Calculated properties

| Formula | Space group | experiment | Method | Remark | Result |
|---|---|---|---|---|---|
| NaKP$_3$ | Fmmm | - | r2SCAN+rVV10 | - | formation enthalpy -0.49 eV atom⁻¹ |
| BiRbO$_2$ | C2/c | - | r2SCAN | - | net magnetization 0.00 μB per atom |
| aluminum orthoborate | C2/m | - | AFQMC on the volume (against r2SCAN) | - | AFQMC volume correction 0.1 % |
| bismuth tellurochloride | P6$_3$mc | - | r2SCAN+D4 | - | mean atomic volume 33.5 Å³ per atom |
| orthorhombic FeMoO3 | No. 62 | - | r2SCAN+U | - | mean atomic volume 10.9 Å³ per atom |
| Al$_4$CuAs$_3$S$_2$ | I$\bar{4}$m2 | - | HSE06 | - | theoretical E$_g$ (direct) 2.10 eV |
| pyrite-type platinum diantimonide | - | smallest direct gap 0.4 eV | HSE06 | - | theoretical E$_g$ (direct) 0.32 eV |
| CaBaCl$_4$ | Pmc2$_1$ | - | r2SCAN+rVV10 | - | theoretical bandgap 5.16 eV |
| SnI$_2$F$_2$ | I4/mmm | - | r2SCAN+rVV10 | - | volumetric mass density 4.70 g/cm^3; ΔE vs. competing phases 19 meV per atom; cohesion energy 3.15 eV atom⁻¹ |
| titanium pyrophosphate | Pa$\bar{3}$ | - | r2SCAN | - | formation enthalpy -2.67 eV atom⁻¹ |
| BeBaNH | Pmc2$_1$ | - | PBE0 | - | theoretical E$_g$ (direct) 1.70 eV; volumetric mass density 4.21 g/cm^3 |
| Pd$_9$Mn$_4$O$_{26}$ | P2/m | - | r2SCAN+U | the magnetic order is undecided | net magnetization 0.31 μB per atom |
| Ru$_3$ReNb$_2$Ge$_2$ | Pn$\bar{3}$m | - | r2SCAN | - | formation enthalpy -0.28 eV atom⁻¹ |
| NbNiSe$_3$ | C2/m | - | r2SCAN+rVV10 | the magnetic order is undecided | site magnetic moment (max.) 0.28 μB; magnetisation μ$_{0M}$ 0.05 T; magnitude of the spin polarization at the Fermi level 22 %; lowest energy among non-FM spin configurations, referenced to FM 0.0 meV per magnetic atom |
| ZrCsTe$_2$ | P6$_3$/mmc | - | r2SCAN | - | formation enthalpy -1.15 eV atom⁻¹ |
| Mn$_2$CaSrO$_6$ | Pmn2$_1$ | - | r2SCAN | - | net magnetization 0.00 μB per atom |
| RbAg3Se2 | C2/m | - | r2SCAN | - | formation enthalpy -0.52 eV atom⁻¹ |
| La2ScAlO6 | P21/c | - | r2SCAN | - | mean atomic volume 12.1 Å³ per atom |
| PdS6Br2 | P-1 | - | HSE06 | - | theoretical E$_g$ (direct) 2.02 eV |
| Fe$_2$CsO$_4$ | Cm | - | r2SCAN+U | - | site magnetic moment (max.) 3.41 μB; magnetisation μ$_{0M}$ 0.00 T; lowest energy among non-FM spin configurations, referenced to FM -160 meV per magnetic atom |
| Ba$_2$SbI | R$\bar{3}$m | - | optB86b-vdW | - | mean atomic volume 44.6 Å³ per atom |
| Ni$_5$Ca | P6/mmm | - | PBE with spin-orbit coupling in second variation | - | MAE per unit volume K (PBE) 1.23 MJ/m³; GGA-PBE anisotropy energy E$_{MAE}$ per magnetic atom 0.123 meV; μ$_{orb}$(PBE) of the highest-moment atom 0.039 μB |
| TaIrGe | F-43m | - | PBEsol | - | net magnetization 0.00 μB per atom |
| SrLiP | P$\bar{6}$m2 | - | r2SCANh | - | theoretical bandgap 1.62 eV |